Simulation summary

We ran r²SCAN on HSE06 geometries on a substitutional Cr impurity at the Si site in beta-Si3N4 (charge -2, spin 2, about Cs symmetry, nucleus: N with 2 Si at 1.64 Å and 1 Cr at 2.00 Å, 2.0 Å from the atom with the most spin, mean of 2 alike) and found that its ¹⁴N nuclear quadrupole coupling constant is 1.09 MHz and its atomic spin population (Voronoi partitioning) is 0.070 electrons.